Calculated properties

bare Cu(111), ordered monolayer of the thiol C11H22S (R-SH → RS* + ½ H2, R = undec-10-enyl), 5.21 molecules per nm², 2 per cell by rev-vdW-DF2 (remark: without the metal adatoms that real thiolates bind) → total number of gauche linkages in the tails 0 per cell, mean number of adsorbate–substrate bonds 3 per molecule, mean bond length between adsorbate S and surface Cu 2.40 angstrom